a (11-20)-oriented ordered Mg0.5Cd0.5Te surface in R3m, No. 160 (11.4 Å slab) was studied in HSE06@PBE, where its electron affinity χ equals 3.5 eV.

A 2D slab of ordered Sn0.5Ge0.5Se in Pmc21, No. 26 (2 ML) was studied in DFT-LDA (remark: doubtful), where its electron affinity χ equals 4.4 eV.

a (010)-oriented CdZn2SSe2 surface in Cm, No. 8 (8.1 Å slab) was studied in DFT-LDA, where its electron affinity χ equals 4.4 eV.

Within DFT-LDA, a 2D slab of SnGePCl in Pmn21, No. 31 (1L nanosheet) is found to have an electron affinity χ of 4.5 eV.

a (100)-oriented α-cristobalite SiO2 surface (4.9 Å slab) was studied in HSE06@PBE, where its electron affinity χ equals 2.2 eV. Experimentally, SiO2 (phase not stated) has an electron affinity of 0.9 eV.

A sheet of GeBi2Te4 in R3m (2 layers) was studied in r2SCAN meta-GGA (remark: doubtful), where its electron affinity χ equals 5.4 eV.

a (001)-oriented anhydrite-type NaO4Cl surface (14.2 Å slab) was studied in HSE06@PBE, where its electron affinity χ equals 1.4 eV.

A sheet of HfNCl in Pmmn (1 layer) was studied in r2SCAN+rVV10, where its electron affinity χ equals 3.8 eV.

A (11-20) surface slab of ordered Hg0.4Zn0.6S (~8 Å thick, indexed on the ordered crystal's axes, outermost S replaced by Te) was studied in DFT-LDA, where its electron affinity χ equals 4.1 eV.

Within DFT (PBEsol), the (010) surface of Si2N2O in Cmc21 (11.1 Å film) is found to have an electron affinity χ of 3.1 eV.

A 2D slab of YInSSe2 was studied in r2SCAN meta-GGA (remark: doubtful), where its electron affinity χ equals 5.2 eV.

Within PBEsol+D3(BJ), a (100)-oriented In2PBr surface in Pmn21, No. 31 (4.1 Å slab) is found to have an electron affinity χ of 4.0 eV.